a-Si3N4 (4.3 NH2/nm², 4.3 NH/nm²) after the reaction N-H* + MoO2Br2 → N-MoO2Br* + HBr, H2 adsorbed, in-plane cell area 1.16 nm² / optB88-vdW//r²SCAN+rVV10 (remark: not checked against measurements; one patch of a glass that a learned potential made; the precursor's own reaction is doubtful; the slab has a lower form) / molecular adsorption energy (negative if bound) -0.13 eV
non-crystalline InGaZnO4 formed by cooling at 3 kelvin per picosecond, O atom (bonded to 2 In, 1 Ga and 1 Zn; 3.31 Å from the defect) at interstitial H (charge -1; as H on metal; nearest metals Zn at 1.6 Å, In at 1.8 Å, In at 3.4 Å, In at 3.4 Å and Zn at 3.4 Å) / LAK on r²SCAN geometries (remark: such values missed their lab check; a learned potential made the glass; usually not the lowest form at this charge; includes a lasting rearrangement of the glass) / quadrupole coupling C_Q of ¹⁷O -0.98 MHz
amorphous 1:4:1 indium-gallium-zinc oxide, O atom (bonded to 1 In and 2 Ga; 2.76 Å from the defect) at an O vacancy holding two H (charge +2; as one H on metal and a hydroxyl; the missing O was bonded to 1 In and 2 Ga; nearest metals Ga at 1.6 Å, Ga at 2.0 Å, In at 2.6 Å, Ga at 3.2 Å and Ga at 3.3 Å) / HSE06 on r²SCAN geometries (remark: such values missed their lab check; a learned potential made the glass) / quadrupole coupling C_Q of ¹⁷O 5.59 MHz
fcc Ir Σ11 (113)[1-10] symmetric tilt grain boundary containing Si solute, Ir substitutional site, 2.3 Å off the boundary plane, 1 solute/0.86 nm² / r2SCAN (remark: this method missed its lab check) / segregation energy from a substitutional site in bulk Ir (negative if bound) 0.03 eV
Mo (space group Im-3m), solute Ti atoms / PBEsol on r²SCAN geometries (remark: the same calculation in r2SCAN missed its lab check on differences between solutes) / equilibrium activation energy of diffusion by vacancies, from its most stable site 4.38 eV
the reaction Al(CH3)2ClF* → Al(CH3)2F* + Cl* on Al/Ir-terminated IrAl(110) / rev-vdW-DF2 (remark: this method missed its lab check; only an estimate, as no saddle converged) / activation barrier from the adsorbed reactant 0.50 eV
free pair of neutral titanium and ruthenium atoms, lowest-energy state found, with respect to the isolated atoms / scalar-relativistic Hartree-Fock (remark: not checked against measurements) / interaction energy (0.25 Å apart) 9988.9 eV / interaction energy (0.3 Å apart) 6652.0 eV / interaction energy (0.35 Å apart) 4448.7 eV / interaction energy (0.4 Å apart) 3100.1 eV / interaction energy (0.45 Å apart) 2231.4 eV / interaction energy (0.5 Å apart) 1642.0 eV
Ab Bc-stacked BN bilayer at 0° twist, biaxial strain ε = +2%, site order: bottom to top, uppercase = anion / HSE06 on r²SCAN+rVV10 geometries (remark: not checked against measurements) / valence band maximum relative to the vacuum above (at K) -6.578 eV / share of the valence band maximum on layer 1 from the bottom 100 % / share of the valence band maximum on layer 2 from the bottom 0.00 % / conduction band minimum relative to the vacuum above (at M) -0.881 eV / share of the conduction band minimum on layer 1 from the bottom 38 % / share of the conduction band minimum on layer 2 from the bottom 62 %
amorphous In-Ga-Zn oxide (In:Ga:Zn = 4:2:3), O atom (neighbours Zn at 1.93 Å (which has 4 O), Zn at 2.02 Å (4 O), In at 2.06 Å (5 O)), defect-free, quenched sample 1, 1 eV broadening, energy scale calibrated to ZnO's measured peak / r²SCAN with half a core hole (remark: not checked against measurements; a learned potential made the glass) / peak cross-section of the O K-edge absorption (1st of 3 peaks) 1.01 Mb / peak cross-section of the O K-edge absorption (2nd of 3 peaks) 0.67 Mb / peak cross-section of the O K-edge absorption (3rd of 3 peaks) 0.47 Mb
a free-standing (011) film of 8 cation layers cut from polar orthorhombic (Pca21) HfO2, polar axis c, with 3 HF taken up on each face per 37 Å² cell / r²SCAN+rVV10 (remark: not checked against measurements) / mean bond length of OH bound to 3 cations (at the polarization's positive face) 2.26 Å / mean Bader charge of OH bound to 3 cations (at the polarization's positive face) -0.67 e / mean bond length of H2O bound to 1 cation (at the polarization's positive face) 2.18 Å / mean Bader charge of H2O bound to 1 cation (at the polarization's positive face) 0.06 e
substitutional Sb on the Se site in freestanding 2H-MoSe2 monolayer / r²SCAN+rVV10 (remark: a lower bound, as the guest's own compounds aren't counted; not checked against measurements) / formation energy when neutral (Mo-rich, with Sb from solid Sb) 1.15 eV / formation energy when neutral (Se-rich, with Sb from solid Sb) 2.17 eV
coherent epitaxial Os film on Rh(111) / RPBE (remark: the same calculation in r2SCAN+rVV10 missed its lab check on wetting) / energy per atom to add monolayer 1 from the unstrained bulk metal (negative if it wets) 0.46 eV / energy per atom to add monolayer 2 from the unstrained bulk metal -0.10 eV / energy per atom to add monolayer 3 from the unstrained bulk metal 0.02 eV / change in surface energy from the first monolayer, against the bulk metal 1.14 J/m² / binding energy per atom of the first monolayer against free atoms (positive if bound) 7.14 eV / energy per atom to bury the first monolayer under the substrate's top layer -0.43 eV
SiCl4 on α-cristobalite SiO2 (101) with 4.9 CH3 groups bonded to Si per square nanometre, molecularly adsorbed at 0.61 per nm² / r²SCAN+rVV10 / net Bader charge on the adsorbate 0.00 e / vacuum level shift on adsorption 0.05 eV
MgCp2 adsorbed on bare cubic TaN(100), distorted, molecularly adsorbed at 0.65 per nm² / r²SCAN+rVV10 (remark: this method missed its lab check; partly dissociated, with a bond stretched by over 18%; the thin slab distorts; the surface is metastable, as it has a lower form) / adsorption energy (negative if bound) -1.59 eV
OH⁻-mediated Si–Ge bond scission in the SiGe model cluster Si(OH)3-GeH3 in water, 3 additional explicit water molecules, 1 M etchant, associative mechanism / PBE0-D3(BJ)/SMD//B3LYP-D4 (remark: this method missed its lab check; ωB97M-V's barriers for Ge and SiGe are far above those from measured etch rates) / Gibbs energy barrier at 25 °C (largest rise from the reactants or any minimum reached first) 59.3 kJ/mol / log10 of the Eyring rate per bond in s⁻¹ (25 °C, 1 mol/L of etchant) 2.4
amorphous In-Ga-Zn oxide (In:Ga:Zn = 2:1:1), O atom (neighbours Zn at 2.04 Å (which has 4 O), In at 2.18 Å (5 O), In at 2.20 Å (5 O), In at 2.25 Å (6 O)), defect-free, quenched sample 3, 1 eV broadening, energy scale calibrated to ZnO's measured peak / LAK with a full core hole on r²SCAN geometries (remark: not checked against measurements; a learned potential made the glass) / peak cross-section of the O K-edge absorption (1st of 3 peaks) 1.14 Mb / peak cross-section of the O K-edge absorption (2nd of 3 peaks) 0.65 Mb / peak cross-section of the O K-edge absorption (3rd of 3 peaks) 0.37 Mb
Mo(CO)6(ads) on bare monoclinic-phase ZrO2(-111), molecularly adsorbed at 0.75 per nm² / RPBE-D3//r²SCAN+rVV10 (remark: not checked against measurements) / adsorption energy (negative if bound) -0.55 eV
Ce-doped m-HfO2 (P21/c), 6.25 cat% Ce, in-plane lattice fixed to the polar phase's (111) plane at -2% biaxial strain, most stable orientation of this phase, one Hf30Ce2O64 special quasirandom structure / r²SCAN+rVV10 (remark: the monoclinic phase is strongly distorted) / effective coordination number of Ce 6.5 / mean bond length of Ce 2.246 Å / effective coordination number of Hf 6.4 / mean bond length of Hf 2.111 Å / effective coordination number of O 3.2 / mean bond length of O 2.121 Å
(111) face of silicon with F at a coverage of 7.8 nm⁻² substituting for H in an original termination of one H per outermost atom, recoil ejection of F from the surface, topmost F, bonded to 1 surface Si atom, initial velocity along the outward normal, 1.15 nm² supercell, T = 0 K / r²SCAN molecular dynamics (remark: this method missed its lab check on differences between elements' cohesive energies; from the kinematics of one elastic head-on hit from behind, so not a sputtering threshold) / minimum He ion energy to give the threshold recoil 11.6 eV / minimum Ne ion energy to give the threshold recoil 6.68 eV / minimum Ar ion energy to give the threshold recoil 7.63 eV / minimum Kr ion energy to give the threshold recoil 11.1 eV / minimum Xe ion energy to give the threshold recoil 15.1 eV / minimum electron energy to give the threshold recoil 54.8 keV
clean ruthenium (0001) surface, reaction FC6H4NH2 → C6H5FN* + H* (by N-H scission), supercell area 1.01 nm², p_gas = 10 Pa / transition-state theory on r²SCAN+rVV10 (remark: this method missed its lab check on sticking probabilities; assumes that the H is carried off; with estimated vibrations) / log10 of the net rate per site in s⁻¹, ignoring competing reactions (150 °C) 3.6 / log10 of the net rate per site in s⁻¹, ignoring competing reactions (250 °C) 4.3 / log10 of the net rate per site in s⁻¹, ignoring competing reactions (350 °C) 4.3 / log10 of the net rate per site in s⁻¹, ignoring competing reactions (450 °C) 4.3
Ge4Se3S (space group P-1), interstitial C, an ordered alloy / r²SCAN+rVV10 (remark: the spin is unsure; a lower state may be missing) / local moment on the C atom (charge -1, in its PAW sphere) 0.09 μB
dissociative ionization of gaseous IrClBr into IrBr + Cl⁺ + 2 e⁻ by electron impact / CCSD(T)//ωB97X-D3(BJ) (remark: not checked against measurements) / thermochemical threshold energy at 0 K 16.82 eV
aqueous cleavage of the Si-O bond of Si(OH)3-OSi(OH)3 (a cluster model of SiO2) by water (helped by acetic acid), 3 additional explicit water molecules, 1 M etchant, associative mechanism / PBE0-D3(BJ)/SMD//B3LYP-D4 (remark: this method missed its lab check) / Gibbs energy of the reactant complex relative to the separated reactants (25 °C) -3.1 kJ/mol / Gibbs energy of the first transition state relative to the separated reactants (Si-O forms and 2 H transfers, 25 °C) 66.0 kJ/mol / Gibbs energy of the first intermediate relative to the separated reactants (adduct, 25 °C) 63.5 kJ/mol / Gibbs energy of the second transition state relative to the separated reactants (2 H transfers, 25 °C) 78.0 kJ/mol / Gibbs energy of the second intermediate relative to the separated reactants (adduct, 25 °C) 70.1 kJ/mol / Gibbs energy of the product complex relative to the separated reactants (25 °C) 15.1 kJ/mol
amorphous 1:2:1 indium-gallium-zinc oxide, O atom (bonded to 2 In and 1 Ga; 2.71 Å from the defect) at an O vacancy holding one H (charge -1; as H on metal; the missing O was bonded to 1 In, 1 Ga and 1 Zn; nearest metals In at 2.0 Å, Zn at 2.1 Å, Ga at 2.6 Å, Ga at 3.2 Å and Zn at 3.5 Å) / r2SCAN (remark: not checked against measurements; a learned potential made the glass; metals trap two of the electrons, and in HSE06 such forms are almost never as stable as charge +1; includes a lasting rearrangement of the glass; without the cell's charged background, about 0.2 eV higher per unit of positive charge; with the core hole its sign may differ) / initial-state O 1s binding-energy shift (relative to its element's mean in the defect-free film) -0.34 eV / initial-state O 1s binding-energy shift (relative to the same atom without the defect) 0.05 eV